First-principles data

| crystal | space group | functional | result |
|---|---|---|---|
| Ac1 Ni1 O6 Tc1 | P312 | r2SCAN+U | calculated direct gap Eg^dir 0.48 eV; calculated band gap including spin-orbit coupling 0.45 eV |
| Ag2 B1 F6 | Pmc2₁ | DFT (r2SCAN) | zz component of the B electric-field-gradient tensor in its principal axis system -0.35 ×10²¹ V/m²; asymmetry parameter of the electric field gradient at B 0.65; B quadrupolar coupling constant CQ (absolute value) 0.344 MHz; B NQR frequency ν_NQR (highest line) 0.184 MHz |
| Co1 Mn3 Ti4 | Pmmm | DFT (r2SCAN) | partial DOS of Ti 3d states at EF per eV and Ti atom 0.58; partial DOS of Mn 3d states at EF per eV and Mn atom 0.83; partial DOS of Co 3d states at EF per eV and Co atom 0.37 |
| neptunium tetraboride (NpB₄) | P4/mbm | DFT (r2SCAN) | E_f -0.60 eV atom⁻¹ |
| K3 Mn1 N3 | C2/m | hybrid DFT (HSE06) | calculated direct gap Eg^dir 2.38 eV; calculated band gap including spin-orbit coupling 2.36 eV |
| Co1 Fe1 Pt1 Ta1 | Pmmm | DFT (r2SCAN) | partial DOS of Ta 5d states at EF per eV and Ta atom 0.21; partial DOS of Fe 3d states at EF per eV and Fe atom 0.46; partial DOS of Co 3d states at EF per eV and Co atom 0.27; partial DOS of Pt 5d states at EF per eV and Pt atom 0.084 |
| Al2 Mn1 O24 P6 Sb2 | R3̄ | r2SCAN+U | average Bader volume per Mn atom 12.2 Å3; average Bader volume per Al atom 3.1 Å3; average Bader volume per Sb atom 8.4 Å3; average Bader volume per P atom 2.7 Å3; average Bader volume per O atom 15.3 Å3 |
| La3FeC3 | Cmcm | DFT (r2SCAN) | calculated VBM–CBM gap 0.00 eV |